{"compound": "gaseous TaH2Cl3", "system": "name: trichlorodihydridotantalum", "method": "binary-encounter-Bethe (BEB) theory on G0W0 levels//ωB97X-D3(BJ)", "remark": "not checked against measurements", "Maxwellian EII rate coefficient at kT_e = 2 eV [m³/s]": 2.6e-16, "Maxwellian EII rate coefficient at kT_e = 3 eV [m³/s]": 2.7e-15, "Maxwellian EII rate coefficient at kT_e = 5 eV [m³/s]": 2e-14, "Maxwellian EII rate coefficient at kT_e = 10 eV [m³/s]": 1.1e-13}
{"compound": "amorphous In-Ga-Zn oxide (In:Ga:Zn = 2:3:1)", "system": "O atom (bonded to 2 In, 1 Ga and 1 Zn; 3.53 Å from the defect) at interstitial H (charge -1; as a hydroxyl; nearest metals Ga at 2.4 Å, Ga at 2.8 Å, Zn at 2.8 Å, In at 2.9 Å and In at 3.1 Å)", "method": "r2SCAN meta-GGA", "remark": "not checked against measurements; a learned potential made the glass; it may ionize in a larger cell; metals trap two of the electrons, and in HSE06 such forms are almost never as stable as charge +1; includes a lasting rearrangement of the glass; without the cell's charged background, about 0.2 eV higher per unit of positive charge; with the core hole its sign may differ", "initial-state O 1s core-level binding energy shift relative to the O average in the defect-free film [eV]": -0.10, "defect-induced initial-state shift in the O 1s binding energy of the same atom [eV]": 0.00}
{"compound": "monoclinic ZrO₂", "space_group": "P2₁/c", "system": "Se_O, 4-coordinate O site, mean O–Zr bond length 2.21 Å, spin-only moments 0 μB (charge +4) and 1 μB (charge +3), charge +3 in a higher-lying local minimum", "method": "DD-r2SCAN", "remark": "it has rearranged away from the named sites; one charge is never the lowest (negative U)", "ΔQ (+4/+3) [amu^½ Å]": 3.97, "largest atomic displacement between the +4 and +3 charge states [Å]": 0.35}
{"compound": "MIM capacitor with TiN(001) electrodes, amorphous HfO₂ and amorphous SiO₂ dielectrics and 1.7 added O per nm²", "system": "Si atom (bonded to 3 O at 1.61 to 1.67 Å and 1 Si at 2.41 Å; 1.5 Å from the defect's centre; 4.2 Å into the amorphous SiO2 from the electrode's outer plane) at an O vacancy (4.1 Å into the amorphous SiO2 from the electrode's outer plane) in a stack", "method": "LAK ΔSCF on r2SCAN geometries", "remark": "atoms' shifts narrowly missed their lab check; one small model of the interface; the stack has a lower, rebuilt form; the frozen core made Si's shifts 12% too large in test molecules", "ΔEB(Si 2p) relative to the same atom in the defect-free system [eV]": -0.77}
{"compound": "a-InGaO (In:Ga = 2:1)", "system": "O atom (bonded to 4 In; 3.80 Å from the defect) at interstitial H (charge -1; as a hydroxyl; nearest metals Ga at 2.3 Å, In at 2.4 Å, In at 2.5 Å, In at 2.7 Å and In at 2.8 Å)", "method": "HSE06 on r2SCAN geometries", "remark": "such values missed their lab check; a learned potential made the glass; it may ionize in a larger cell; metals trap two of the electrons, and in HSE06 such forms are almost never as stable as charge +1", "¹⁷O QCC (C_Q) [MHz]": -1.48}
{"compound": "transition state of the gas-phase reaction HfCpCl3 + Si(NH2)(OSiH3)3 → Hf(NHSi(OSiH3)3)CpCl2 + HCl", "system": "singlet path; second reactant: a molecular model of an amino group on oxide; surface modeled: silicon oxynitride", "method": "ωB97X-D3(BJ)", "remark": "another of the model's groups binds in the highest saddle, which may lie too low", "bond-forming H···Cl distance [Å]": 1.34, "Mayer bond order of the incipient H···Cl bond": 0.80}
{"compound": "rutile SnO2", "space_group": "P42/mnm", "system": "Pt on Sn's site, charge +1, spin 1/2, about D2h symmetry, nucleus: Pt with 6 O at 1.94 to 2.00 Å, part of the defect and with the most spin", "method": "PBEsol on HSE06 geometries", "remark": "transition-metal guests' couplings missed their lab check; much of the isotropic part may be the PAW potential's error; the orbital term is left out, and may be large", "A_iso(¹⁹⁵Pt) [MHz]": -502}
{"compound": "CH2 adsorbed on Rh(111) precovered with 6.0 Cl per nm²", "system": "1.01 nm² cell", "method": "r2SCAN+rVV10//rev-vdW-DF2", "remark": "the same calculation in rev-vdW-DF2 missed its lab check on clean surfaces; the slab's lower magnetic state isn't used", "ΔE_form (ref. CH₄(g) and H₂(g)) [eV]": 1.09, "ΔE_ads relative to the clean surface (positive = weaker adsorption) [eV]": 0.48}
{"compound": "In6 cluster adsorbed on monolayer MoTe₂", "system": "lowest-energy structure lying parallel to the surface", "method": "r2SCAN+rVV10", "minimum In–In distance within the cluster [Å]": 2.97, "shortest distance to a surface Te atom [Å]": 2.93, "qB(cluster) [e]": 0.53, "Hirshfeld net spin population N↑ − N↓ of the cluster [μ_B]": 0.0, "binding energy of the cluster to the surface, relative to the free cluster in the same frozen geometry (positive if bound) [eV]": 2.69}
{"compound": "gaseous HfBr4", "system": "name: hafnium tetrabromide", "method": "G0W0@ωB97X-D3(BJ)//ωB97X-D3(BJ)", "remark": "not checked against measurements", "ionisation energy of occupied level 1, counted from the highest, degenerate levels grouped [eV]": 11.0, "ionisation energy of occupied level 2, counted from the highest, degenerate levels grouped [eV]": 11.8, "ionisation energy of occupied level 3, counted from the highest, degenerate levels grouped [eV]": 12.1, "ionisation energy of occupied level 4, counted from the highest, degenerate levels grouped [eV]": 12.5, "ionisation energy of occupied level 5, counted from the highest, degenerate levels grouped [eV]": 13.5, "ionisation energy of occupied level 6, counted from the highest, degenerate levels grouped [eV]": 23.9}
{"compound": "heavily Bi-doped Si₃Ge (P-4m2) with 1.56% substitution on the Ge sublattice (1.9×10²⁰ cm⁻³)", "system": "non-SOC calculation, ordered alloy host at its undoped r2SCAN lattice constants, periodic neutral impurity array", "method": "TASK on r2SCAN geometries", "remark": "the same calculation in HSE06 missed its lab check; the sampled k-points may miss some valleys", "optical effective mass for the same electron doping modelled by a uniform neutralising background instead of dopants [m_e]": 0.445, "unscreened ωp of the jellium-compensated pristine host at equal electron concentration [eV]": 0.764}
{"compound": "porous organosilicate glass (SiCOH) with a CH3:Si ratio of 2:3 (Si₂₇C₁₈O₄₅H₅₄ model)", "system": "reaction Si-CH3 + HBr → Si-Br + CH4 of one molecule with one Si-CH3 bond, a single 1.84 Å bond, picked for its low TS energy, between the attacked Si (bound to 3 O, 1 C) and the leaving C (bound to 3 H, 1 Si, angles to the bond 111°, 111°, 112°)", "method": "r2SCAN+rVV10", "remark": "barely checked against measurements; the glass is a bond-switching model; probably about 0.2 eV too low, to judge by coupled cluster on molecules", "relative TS energy ΔETS (w.r.t. the gas-phase reactant and guest-free glass) [eV]": 1.24, "barrier height from the molecule's lowest-energy configuration adjacent to the bond [eV]": 1.66}
{"compound": "clean Mo(110) surface", "system": "band of the antisymmetric deformation of CH3 bonded to three Mo (mixed with the umbrella of CH3 bonded to three Mo; the lower in wavenumber of 2 such; one mode per cell) at the reacting site after the step InMe3 → InMe2* + Me*, computational cell 1.1 nm² in area", "method": "r2SCAN+rVV10", "remark": "such values missed their lab check in r2SCAN+rVV10; the product may have lower forms", "harmonic frequency [1/cm]": 1282, "vibrational wavenumber in the harmonic approximation with hydrogen exchanged for deuterium [1/cm]": 943}
{"compound": "non-crystalline SiOCN with 11 atom % H (represented by Si₄₀O₄₀N₁₈C₁₀H₁₄)", "system": "reaction Si-O + H2S → Si-SH + H-O of one molecule with one Si-O bond, for one 1.63 Å Si–O bond chosen for its low-energy transition state, attacked Si coordinated by 4 O, leaving O by 2 Si, Si–O–Si angle 144°", "method": "rev-vdW-DF2 on r2SCAN+rVV10 geometries", "remark": "the same calculation in r2SCAN+rVV10 missed its lab check on reaction energies; the glass is a bond-switching model", "reaction energy ΔE referenced to the isolated molecule and the bare glass, negative if favorable [eV]": 0.11}
{"compound": "Pb2ZrTiO6", "space_group": "R3m", "system": "Ni on Ti's site", "method": "r2SCAN with HSE06 band edges", "remark": "a charge may not be stable; this method missed its lab check on levels", "zero-phonon line energy E_ZPL for capture of an electron by the defect with charge -1 [eV]": 2.78, "lattice reorganization energy λ (e⁻ capture, initial q = -1) [eV]": 1.02, "average phonon energy for electron capture in charge state -1 [meV]": 69, "classical energy barrier to non-radiative electron capture by the defect in charge state -1 [eV]": 0.75, "photoluminescence linewidth at 300 K for recombination of a conduction-band electron with the defect in charge state -1 [eV]": 0.67}
{"compound": "the reaction AlI3* → AlI2* + I* on Al-terminated θ-CuAl2(001) precovered with 8.2 Cl per nm²", "system": "1.46 nm² cell", "method": "rev-vdW-DF2", "remark": "the surface itself rearranges; the layer rearranges into a higher form than its reference, and a lower one may exist", "Al-I bond length in the transition state (breaking bond) [Å]": 3.18, "magnitude of the TS imaginary frequency with the slab atoms held fixed [1/cm]": 105, "net QTAIM charge on the adsorbate in the transition state [e]": 0.19, "ZPE difference between transition state and initial state [eV]": -0.01}
{"compound": "adsorbate-free InAs(110)", "system": "etch step *InCl2 + Cl2(g) → *InCl2-Cl + Cl (on 1 As) (Cl2 splitting its Cl-Cl bond; once the site has reacted with 2 Cl2), periodic surface cell, 1.57 nm² in area", "method": "r2SCAN+rVV10", "remark": "the saddle covers only a later part of the step; the saddle may be that of another motion", "ZPE correction to Ea (from the adsorbed state) [eV]": 0.00, "zero-point energy correction to the transition-state energy, relative to the separated reactants [eV]": 0.00}
{"compound": "F-43m GaP with [Sn_Ga] = 1.5×10²¹ cm⁻³ (6.25% of Ga sites)", "system": "neutral dopants on a regular lattice, r2SCAN cell of the dopant-free crystal, SOC off", "method": "HSE06 on r2SCAN geometries", "remark": "not checked against measurements", "EF − EC (rigid-band approximation, undoped host at the same electron concentration) [eV]": 0.336, "density of states at the Fermi energy for a rigid-band model of the pristine host with equal electron density [per eV per cm³]": 8.9e+21}
{"compound": "In-Ga-Zn oxide (amorphous, 5:1:3 metal atomic ratio)", "system": "metal with a share of the trapped electrons at interstitial H (charge -1; with two electrons trapped on metals)", "method": "HSE06 ΔSCF on r2SCAN geometries", "remark": "not checked against measurements; a learned potential made the glass; without the cell's charged background, about 0.2 eV higher per unit of positive charge; most sites may ionize in a larger cell; some sites aren't minima in HSE06; most sites include a lasting rearrangement of the glass; most sites are probably less stable than at charge +1", "site-averaged In 3d CLS (32 In sites, site BE minus mean In BE in the defect-free film) [eV]": -0.53, "lowest In 3d binding energy shift among 32 In sites with respect to the In average in the defect-free film [eV]": -1.14, "ΔBE(In 3d) relative to the In mean in the defect-free film (max of 32 In sites) [eV]": 0.03, "site-averaged In 3d CLS in 3-fold oxygen coordination (8 sites, site BE minus mean In BE in the defect-free film) [eV]": -0.43, "site-averaged In 3d CLS in 4-fold oxygen coordination (17 sites, site BE minus mean In BE in the defect-free film) [eV]": -0.59, "site-averaged In 3d CLS in 5-fold oxygen coordination (7 sites, site BE minus mean In BE in the defect-free film) [eV]": -0.49}
{"compound": "adsorbate-free RuO₂(110)", "system": "etch step CH3Cl(g) → CH3 (on 1 Ru) + Cl (on 1 Ru) (CH3Cl breaking its C-Cl bond), periodic surface cell, 1.18 nm² in area", "method": "transition-state theory on rev-vdW-DF2//r2SCAN+rVV10", "remark": "not checked against measurements; its electronic state is in doubt; r2SCAN+rVV10's magnetism here may be an artefact", "log10 of the rate per vacant site in s⁻¹ for barrier crossing from the gas phase, 1 Torr and 250 °C": -0.4, "log10 of the rate per vacant site in s⁻¹ for barrier crossing from the gas phase, 1 Torr and 600 °C": 0.3, "lg(k/s⁻¹) at 25 °C, reactant already adsorbed": -6.1, "lg(k/s⁻¹) at 250 °C, reactant already adsorbed": 1.7, "lg(k/s⁻¹) at 600 °C, reactant already adsorbed": 5.9}
{"compound": "AlN:Te (P6₃mc) with [Te] = 6.7×10²⁰ cm⁻³ (1.39% of N sites)", "system": "neutral dopants repeated periodically, r2SCAN lattice constants of the undoped host, site symmetry m (Cs), SOC neglected", "method": "LAK on r2SCAN geometries", "remark": "not checked against measurements", "doping-induced shift of the lowest level of the split conduction band edge (minority spin) [eV]": -0.110, "spectral weight carried by the lowest level split from the bottom of the conduction band, for minority spin [%]": 79, "doping-induced energy shift of the second-lowest CBM sublevel, minority spin [eV]": 0.415, "spectral weight of the second-lowest minority-spin level derived from the conduction-band edge [%]": 12}
{"compound": "an extra Sb atom in amorphous AlN", "system": "charge +2, Fermi level at mid-gap, mean over cells' lowest sites", "method": "PBEsol on r2SCAN geometries", "remark": "not checked against measurements; a learned potential made the glass; the glass settled further in some cells", "dissolution energy relative to bulk Sb [eV]": 2.89, "E_sol vs. isolated Sb atom [eV]": -0.21}
{"compound": "ZrHfO₄", "space_group": "P2₁", "system": "Bi_Hf, ordered alloy", "method": "r2SCAN meta-GGA", "shortest Bi–O bond length, q = +1 [Å]": 2.07, "Δr(Bi) from the lattice site, q = +1 [Å]": 0.05}
{"compound": "Ni(CO)₂* → Ni(CO)* + CO* on Ni-precovered, Si-terminated NiSi₂(111) (15.6 Ni/nm²)", "system": "slab area 1.15 × 10⁻¹⁴ cm² per cell", "method": "harmonic transition-state theory on optB88-vdW//rev-vdW-DF2", "remark": "the same calculation in rev-vdW-DF2 missed its lab check on clean surfaces' barriers", "log₁₀ of the forward rate constant kf (s⁻¹) at 200 °C": 5.8, "log₁₀ of the forward rate constant kf (s⁻¹) at 300 °C": 6.9, "log₁₀ of the forward rate constant kf (s⁻¹) at 400 °C": 7.8, "log10(k_rev/s⁻¹) at 300 °C, per site at unit coverages": 8.2}